DFT results

| compound | symmetry | system | functional | remark | top optical phonon [cm-1] | observed |
|---|---|---|---|---|---|---|
| NiAs-type PtSn | #194 | - | PET-MAD-S 1.6 (machine-learned potential) | without LO-TO splitting | 185 | - |
| Au-Cd compound AuCd | #194 | cell parameters taken from AuSn | r²SCAN | without LO-TO splitting | 141 | - |
| sodium strontium antimonide (NaSrSb) | #189 | - | GGA-PBEsol | without LO-TO splitting | 201 | - |
| LaSi2 (lanthanum disilicide) | #139 | - | GGA-PBEsol | without LO-TO splitting | 478 | - |
| TiTaCN | #123 | - | LDA | without LO-TO splitting | 642 | - |
| CrB-type niobium monoboride | - | - | r²SCAN | without LO-TO splitting | 604 | - |
| hcp Hf | P63/mmc | +6.75% shear strain between [1-100] and [11-20] | GGA-PBEsol | without LO-TO splitting | 101 | - |
| Co-Al compound CoAl5 | #10 | - | r²SCAN | without LO-TO splitting | 426 | - |
| hcp Ru | P63/mmc | - | LDA | without LO-TO splitting | 270 | - |
| Si5Sn | #155 | - | PET-MAD-S 1.6 (machine-learned potential) | without LO-TO splitting | 270 | - |
| magnesium zinc oxide (MgZnO2) | #187 | - | GGA-PBEsol | without LO-TO splitting | 506 | - |
| La-Hg compound LaHg2 | #191 | - | GGA-PBEsol | without LO-TO splitting | 120 | - |
| AlB2-type scandium diboride | - | +1.6% biaxial (10-10) strain at constant perpendicular cell length | GGA-PBEsol | without LO-TO splitting | 760 | - |
| OsO2 (osmium(IV) oxide) | #136 | - | LDA | without LO-TO splitting | 772 | highest zone-centre phonon 727 cm⁻¹ (rutile, B2g, highest of Raman-active modes only, Raman scattering) |
| LT-TiPtGe | - | P = 6 GPa | PET-OMAD-S (machine-learned potential) | without LO-TO splitting | 265 | - |
| hexagonal tripotassium antimonide | - | - | GGA-PBEsol | without LO-TO splitting | 133 | - |